## CdZnSeTe (P3m1)
PET-MAD-S 1.6 (machine-learned potential) results
remark: without LO-TO splitting
ω_max(Γ): 201 1/cm

## ordered W0.5Mo0.5SSe (P3m1, No. 156)
r²SCAN+rVV10 results
remark: without LO-TO splitting
ω_max(Γ): 443 1/cm